Computed values

Compound, System, Theory, Remark, Fermi level above the amorphous Si₃N₄ VBM at which charge states +2 and 0 have equal formation energy [eV]
interstitial silicon near the interface of SiO₂ on Si₃N₄, "1.8 Å into the amorphous SiO2 from interface 1, bonded to 1 N + 2 O + 1 Si at charge +2, bonded to 2 O + 2 Si at charge 0", r2SCAN meta-GGA, one site in one model; includes a wider rearrangement of the stack; the defect moves or rebonds away from this site; not converged with the cell's size; the same calculation in HSE06 missed its lab check, 1.02